DFT results

Crystal, System, Theory, Remark, Result
amorphous indium gallium zinc oxide with an atomic ratio of In:Ga:Zn = 2:1:3, "In atom (with a share of the trapped electrons; neighbours O at 2.13, 2.14 and 2.25 Å; nearest metal In at 2.82 Å; 4.56 Å from the defect) at interstitial H (charge -1; as a hydroxyl; nearest metals Zn at 2.4 Å, Ga at 2.5 Å, In at 2.7 Å, In at 2.7 Å and In at 2.7 Å)", r2SCAN meta-GGA, "such values missed their lab check, which had only other elements; a learned potential made the glass; metals trap two of the electrons, and in HSE06 such forms are almost never as stable as charge +1; includes a lasting rearrangement of the glass; the sign means little, as η is near 1", indium-115 quadrupolar coupling C_Q -289 MHz; asymmetry parameter η of the electric field gradient tensor 0.94
a-HfO₂ with an OH site density of 6.7 sites/nm², "tricarbonyl(trimethylenemethane)ruthenium adsorbed, A = 1.19 nm² per cell", r²SCAN+rVV10, one patch of a glass that a learned potential made, "d(O_ads–H_surf), shortest 2.25 angstrom; q_Bader of the adsorbed molecule 0.00 e"
single adatom of Cu on Co(0001) with one quarter of its top-layer sites taken by Ni, -, RPBE, not checked against measurements; the added element's arrangement is assumed, "surface migration energy by the hopping mechanism, easiest direction 0.072 eV"
the gas-phase ion-pair formation e⁻ + CH2Ph → Ph⁺ + CH2⁻ + e⁻, parent molecule: benzyl radical, PBE0-D3(BJ)//ωB97X-D3(BJ), not checked against measurements, "Eth (thermochemical, 0 K) 12.96 eV"